{"formula": "amorphous HfO₂ with 6.7 OH/nm²", "case": "reaction O-H* + Hf(NMe2)4 → O-Hf(NMe2)3* + HNMe2 (Hf(NMe2)4 = tetrakis(dimethylamido)hafnium) at a full inhibitor layer of 1-hexyne (bound by BuCCH + OH* → C6H9* + H2O; 5.0 per nm²), surface cell area 1.19 nm², p = 10 Pa", "xc": "transition-state theory on r2SCAN+rVV10", "remark": "not checked against measurements; from a constrained structure, not a true saddle; one patch of a glass that a learned potential made; the final products' energy is unknown; with estimated vibrations", "log10 of the site-normalised net rate (s⁻¹) at 150 °C, parallel reactions not considered": -61.2, "log10 of the site-normalised net rate (s⁻¹) at 250 °C, parallel reactions not considered": -50.5, "log10 of the site-normalised net rate (s⁻¹) at 350 °C, parallel reactions not considered": -43.3}
{"formula": "Cu(111) (clean surface)", "case": "reaction Si(NCO)4 → Si(NCO)3* + NCO* at a full inhibitor layer of butanethiol (bound by BuSH → C4H9S* + ½ H2; 6.1 per nm²), surface cell area 1.48 nm², p = 10 Pa", "xc": "transition-state theory on rev-vdW-DF2//r2SCAN+rVV10", "remark": "not checked against measurements; from a constrained structure, not a true saddle; includes a rearrangement of the surface; the inhibitors move aside, over an unknown barrier; with estimated vibrations", "base-10 logarithm of the unimolecular rate constant from the adsorbed state in s⁻¹ at 250 °C": -45.4}
{"formula": "amorphous SiO₂ with 4.1 OH per nm² after the reaction O-H* + CoCp2 → O-Co(C₅H₅)* + CpH", "case": "reaction Co(C5H5)* + H2 → CoH* + CpH, surface cell area 1.45 nm², p = 10 Pa", "xc": "transition-state theory on ωB97M-V//r2SCAN+rVV10", "remark": "not checked against measurements; a spin crossing wasn't calculated; one patch of a glass that a learned potential made; the precursor's own reaction is doubtful; the product can fall back, so it assumes a further step that takes 1 s; the slab has a lower form", "log10 of the site-normalised net rate (s⁻¹) at 150 °C, parallel reactions not considered": -14.9, "log10 of the site-normalised net rate (s⁻¹) at 250 °C, parallel reactions not considered": -10.7, "log10 of the site-normalised net rate (s⁻¹) at 350 °C, parallel reactions not considered": -7.9, "log10 of the site-normalised net rate (s⁻¹) at 450 °C, parallel reactions not considered": -6.1}
{"formula": "TiN(111) capped by 1 ML O in the next-layer N positions, with one in three O bearing H", "case": "reaction O-H* + Ru(EtCp)2 → O-Ru(EtCp)* + EtCpH (Ru(EtCp)2 = bis(ethylcyclopentadienyl)ruthenium) at a full inhibitor layer of 3-hexyne (bound by hexyne + H* → C6H11*; 3.1 per nm²), less one molecule per cell,, supercell area of 1.62 nm²", "xc": "optB88-vdW//r2SCAN+rVV10", "remark": "not checked against measurements", "reaction energy to the adsorbed products, relative to the separated reactants [eV]": 1.10, "net reaction energy with reactants and products at infinite separation [eV]": 1.26}
{"formula": "W(110) (clean surface)", "case": "reaction Hf(MeCp)2Me2 → C14H19Hf* + H* (by C-H scission; Hf(MeCp)2Me2 = dimethylbis(methylcyclopentadienyl)hafnium) at a full inhibitor layer of butanethiol (bound by BuSH → C4H9S* + ½ H2; 6.1 per nm²), less one molecule per cell,, supercell area of 1.48 nm²", "xc": "rev-vdW-DF2//r2SCAN+rVV10", "remark": "not checked against measurements; a product has no bond to the surface, and might desorb; the reference layer relaxed to a lower form", "reaction energy to the adsorbed products, relative to the separated reactants [eV]": 0.67}